DFT results

PBEsol+DMFT at 600 K with a fixed double counting, paramagnetic run on Ti2Co2Pt (space group Cmcm, no. 63) finished: paramagnet's gap by DMFT = 0.0 eV, mass enhancement by DMFT = 1.4, electronic heat capacity coefficient γ by DMFT, per formula unit = 18.0 mJ/(mol K²), largest instantaneous local moment along one axis by DMFT = 1.61 μB, paramagnet's largest lasting local moment along one axis by DMFT = 0.3 μB
r²SCAN+rVV10 run on TlPb4SbO6 (space group Cmm2) finished: calculated band gap = 1.31 eV
DFT-r2SCAN run on CeVO4 (space group P3_121, no. 152) finished: density = 4.08 g/cm³, energy above competing phases = 73 meV/atom, cohesive energy = 6.51 eV/atom [measured: CeVO4 (wakefieldite, zircon type, I41/amd): density = 4.8 g/cm³ (calculated from X-ray cell, natural mineral with small Pb content)]
DFT-r2SCAN run on ScIrB2 (space group Pnma) finished: density = 9.47 g/cm³, energy above competing phases = -26 meV/atom, cohesive energy = 6.76 eV/atom, states at Fermi level = 0.12 per eV per atom
a relaxation time of 10 fs in r²SCAN with spin-orbit coupling run on Ca2Pb (space group Fm-3m, no. 225), temperature: 300, doping: 20 finished: peak power factor with electrons at 300 K for 10 fs = 7.5 μW/(cm K²), peak power factor with holes at 300 K for 10 fs = 19.2 μW/(cm K²)
DFT-r2SCAN run on MnU2N3 (space group Immm, no. 71) finished: net moment = 0.26 μB per atom
DFT-r2SCAN run on Be2(PO4)F (space group P1, no. 1) finished: net moment = 0.00 μB per atom
LDA, by a search for non-collinear orders run on Ca2Mn5Al3 (space group I4/mmm, no. 139) finished: net moment with spins free to turn = 5.45 μB per formula unit